Simulation summary

a free-standing (100) film of 8 cation layers cut from tetragonal (P42/nmc) HfO2, indexed on a 3.6 × 3.6 × 5.2 Å cell, with 1 × (O added as a peroxide) on each face per 37 Å² cell / HSE06 on r²SCAN+rVV10 geometries (remark: not checked against measurements; it may have no barrier to the lower form; only metastable; the k-mesh can miss a band edge) / electron affinity (EA) based on the bulk conduction band edge, averaged over the top and bottom surfaces: 1.53 eV
Ge(001) 2×1 surface without co-adsorbates, reaction SiH2Cl* → SiH2* + Cl* (decomposition of an adsorbed fragment; the group's Cl moves to a surface Ge atom that is three or more bonds from its site, and its Si atom bonds to a surface Ge atom that is two bonds from its site) at the two atoms of one dimer (Ge-SiH2Cl and Sn-Cl), in-plane supercell area 2.56 nm² / r²SCAN+rVV10 (remark: a state with two lone dangling bonds may have a lower, spin-polarized form; other bonds change too) / bond distance of the new Cl-Ge bond in the product state: 2.20 Å / bond distance of the new Si-Ge bond in the product state: 2.45 Å
bare Mo(110), MoOCl4 adsorbed on a full inhibitor layer of (dimethylamino)trimethylsilane (bound by SiMe3(NMe2) → SiC5H14N* + ½ H2; 2.0 per nm²), less one molecule per cell,, 1.54 nm² cell / transition-state theory on r²SCAN+rVV10 (remark: not checked against measurements; with estimated vibrations) / molecular desorption activation energy from the local Arrhenius slope at 400 °C: 7.09 eV / base-10 logarithm of the Arrhenius A factor for non-dissociative desorption in s⁻¹ at 400 °C: 17.6 / base-10 logarithm of the rate constant for desorption of the intact molecule in s⁻¹ at 250 °C: -50.8 / base-10 logarithm of the rate constant for desorption of the intact molecule in s⁻¹ at 400 °C: -35.5 / base-10 logarithm of the rate constant for desorption of the intact molecule in s⁻¹ at 550 °C: -25.9
CH$_3$F-adsorbed hydroxylated anatase TiO$_2$ (001) surface, 4.7 terminal OH groups/nm², intact molecule, surface coverage 0.78 nm^-2 / HSE06-D3//r²SCAN+rVV10 (remark: not checked against measurements; the real surface's reconstruction is left out) / E$_{slab}$+ads − E$_{slab}$ − E$_{ads}$,free: -0.38 eV